YbFCl (P4/nmm) by DFT (PBEsol) => hole conductivity effective mass (directional harmonic mean) 1.082 m_0, median optical excitation energy 10.32 eV
Sr2TaNO3 (Immm), at 6 GPa by DFT (PBEsol) => hole conductivity effective mass (directional harmonic mean) 0.322 m_0
C₁₀H₁₅N₃O₈ (P1) by revTPSS => hole conductivity effective mass (directional harmonic mean) 3.166 m_0
Ba2AlGaSn2H2 (P3m1), +1.5% uniaxial strain along [0001] by DFT (PBEsol) => hole conductivity effective mass (directional harmonic mean) 0.253 m_0, E_strain 0.556 meV/atom, uniaxial normal stress (compression negative) 0.616 GPa
HgGa₂Te₂Se₂ (P1) by PBEsol+D3 => hole conductivity effective mass (directional harmonic mean) 0.195 m_0
ordered Zn₀.₅Cd₀.₅Te (P4̄m2), -3% uniaxial strain parallel to [110] by DFT-LDA => hole conductivity effective mass (directional harmonic mean) 0.135 m_0
Ca4As2BrI (R-3m) by r2SCAN+rVV10 => hole conductivity effective mass (directional harmonic mean) 0.625 m_0
C₃₂H₃₀O₈S₂ (P1̄), 1 GPa by rVV10 (remark: doubtful) => hole conductivity effective mass (directional harmonic mean) 5.340 m_0
Rb3TaTe4 (I-43m), +1.2% biaxial strain in the (001) plane by DFT (PBEsol) => hole conductivity effective mass (directional harmonic mean) 0.800 m_0, E_strain 1.005 meV/atom, mean biaxial stress (tension positive) 0.339 GPa
CH₈N₄O₄Te (P1̄), +2% isotropic strain within the (100) plane by rVV10 (remark: doubtful) => hole conductivity effective mass (directional harmonic mean) 3.062 m_0
C2H8N2 (P21/c), at 2 GPa by r2SCAN+D4 (remark: doubtful) => hole conductivity effective mass (directional harmonic mean) 1.097 m_0
In2Tl2Al3P7 (R3m) by r2SCAN meta-GGA => hole conductivity effective mass (directional harmonic mean) 0.167 m_0
Pb3MgS4 (P4/mmm), +3% biaxial strain in the (001) plane by SCAN => hole conductivity effective mass (directional harmonic mean) 0.158 m_0, E_strain 17.57 meV/atom, mean biaxial stress (tension positive) 3.573 GPa
Ca2SiS4 (P21/m), on the lattice of Sr2SiS4 by DFT (PBEsol) (remark: doubtful) => hole conductivity effective mass (directional harmonic mean) 0.805 m_0
ordered In₀.₇₅Ga₀.₂₅Te, freestanding sheet, uniaxial strain εxx = +1.5%, x ∥ shortest lattice vector by r2SCAN meta-GGA => hole conductivity effective mass (directional harmonic mean) 3.039 m_0, E_strain 1.263 meV/atom, uniaxial stress (tension positive) 0.696 N/m
Al₆Se₅S (P3m1), 2 GPa by rev-vdW-DF2 => hole conductivity effective mass (directional harmonic mean) 0.369 m_0
Rb3ReO4 (Imm2), on the lattice of Cs3ReO4 by TASK (remark: doubtful) => hole conductivity effective mass (directional harmonic mean) 6.309 m_0
BaAlGeH (P3m1), +1% uniaxial strain parallel to [0001] by DFT (PBEsol) => hole conductivity effective mass (directional harmonic mean) 0.583 m_0, E_strain 0.275 meV/atom, uniaxial normal stress (compression negative) 0.536 GPa
TiSOCl6 (P-1), at 3 GPa by r2SCAN+D3(BJ) => hole conductivity effective mass (directional harmonic mean) 2.262 m_0
YOBr (R3̄m), with the lattice vectors of YOCl by MS-B86bl => hole conductivity effective mass (directional harmonic mean) 3.338 m_0
LaCN₂Cl (P2₁/m), -1.2% isotropic strain within the (001) plane by DFT (PBEsol) (remark: doubtful) => hole conductivity effective mass (directional harmonic mean) 0.867 m_0
Ge₇S₂SeTe₄ (R3m), (0001)-plane biaxial strain: +1.6%, cell clamped out of plane by r2SCAN meta-GGA => hole conductivity effective mass (directional harmonic mean) 0.349 m_0, E_strain 4.383 meV/atom, mean biaxial stress (tension positive) 1.815 GPa
HfSiO₄ (I4₁/amd), -0.5% uniaxial strain parallel to [001] by r2SCAN meta-GGA (remark: doubtful: two programs disagree under PBEsol) => hole conductivity effective mass (directional harmonic mean) 2.352 m_0
Ruddlesden-Popper Ba₂ZrO₄ (I4/mmm), strained +1.5% in shear between [001] and [100] by GLLB-SC (remark: doubtful) => hole conductivity effective mass (directional harmonic mean) 1.705 m_0